Simulation summary

Compound	System	Functional	Remark	¹⁷O QCC (C_Q) [MHz]
a-InGaZnO (In:Ga:Zn = 3:1:1)	O atom (bonded to 2 In and 1 Ga; to 1 In and 2 Ga without the defect; 2.44 Å from the defect) at interstitial H (charge +1; as a hydroxyl; nearest metals Zn at 2.3 Å, Zn at 2.5 Å, In at 2.6 Å, In at 2.8 Å and In at 2.8 Å)	LAK on r²SCAN geometries	such values missed their lab check; a learned potential made the glass; includes a lasting rearrangement of the glass	5.33